Simulation summary

r2SCAN+U gives CsAgTiF7 (space group Cmcm) a ΔHf of -2.86 eV/atom. r²SCAN predicts that LuNi4BeSb (space group F-43m) has a ΔHf of 0.22 eV/atom. r2SCAN+U predicts that MnSi(BO3)2 (space group R-3) has a highest magnetic moment on any atom of 4.35 Bohr magnetons and a saturation magnetic polarisation Js of 0.00 T. r2SCAN+rVV10 predicts that ThIrI (space group P4/nmm) has a density of 10.49 g/cc, an energy relative to the most stable decomposition products of 80 meV atom⁻¹, a cohesive energy Ec of 6.23 eV/atom and a N(EF) of 0.43 per eV per atom. r2SCAN+rVV10 gives CrOF (space group P41212) a net magnetization of 0.00 μB/atom. r²SCAN predicts that TiGe2O6 (space group Pnnm) has a ΔHf of -2.31 eV/atom. r2SCAN+rVV10 predicts that Hg3ReO6 (space group P-1) has a shear modulus of elasticity of 6 GPa and a Young's modulus of elasticity of 18 GPa. r2SCAN+U predicts that CrSnO4 (space group C2/m) has a net magnetization of 0.33 μB/atom. r²SCAN gives NpOSe (space group P4/nmm) (remark: the magnetic order is undecided) a net magnetization of 1.00 μB/atom. r2SCAN+U predicts that GdTiO3 (space group Pnma) has a volume per atom of 11.9 Å³/atom. Experimentally, NbTe2 (hexagonal) has a density of 7.6 g/cm³ (298 K). r2SCAN+rVV10 gives 1T-niobium(IV) telluride (space group P-3m1) a density of 7.10 g/cc, an energy relative to the most stable decomposition products of 34 meV atom⁻¹, a cohesive energy Ec of 4.44 eV/atom and a N(EF) of 0.66 per eV per atom. a study of an altermagnet's splitting in HSE06 (with r2SCAN+U's k-mesh correction) gives AgMoF4 (space group I41md) a HSE06-calculated average altermagnetic (AM) splitting of opposite-spin bands of 0.019 eV. GGA-PBE predicts that NaLa2FeO6 (space group P21/c) has a net magnetization of 0.00 μB/atom. r2SCAN+rVV10 predicts that CsHo3Te5 (space group Pnma) has a shear modulus of elasticity of 16 GPa and a Young's modulus of elasticity of 40 GPa. r²SCAN predicts that CdInGaTe4 (space group I-4) has a volume per atom of 35.0 Å³/atom. r²SCAN gives CaCuBi (space group P63/mmc) a central 80% width of the occupied Cu d PDOS of 1.49 eV. r²SCAN gives SrAg2SiS4 (space group I-42m) an electronic contribution to the dielectric constant from r2SCAN of 5.81. G0W0 with the Bethe-Salpeter equation (from r2SCAN) gives Na3AsS4 (space group P-421c) a theoretical optical bandgap at the G0W0/BSE level of 3.16 eV, a G0W0-BSE energy of the first direct exciton of 3.16 eV and a theoretical electron–hole binding energy counted in the optical gap E_opt of 0.46 eV. r²SCAN gives NbRe (space group Pm-3m) a volume per atom of 16.2 Å³/atom. a learned potential, which relaxed it where DFT didn't predicts that Li5Nb4C3 (space group P-3m1) has a MLIP-relaxed volume of 15.79 Å³/atom, a formation energy ΔEf predicted by a machine-learned interatomic potential (MLIP) for its own relaxed structure of -0.310 eV/atom and an energy above the convex hull after relaxation with a machine-learned potential alone of 104 meV atom⁻¹. r²SCAN predicts that CaFe2PtO6 (space group C2/c) has a ΔHf of -1.71 eV/atom. GGA-PBE predicts that NaCdVO4 (space group Cmcm) has a net magnetization of 0.00 μB/atom. r2SCAN+rVV10 predicts that PbZrF8 (space group Pc) has a net magnetization of 0.00 μB/atom. r²SCAN gives YMn7O12 (space group Im-3) a volume per atom of 10.1 Å³/atom.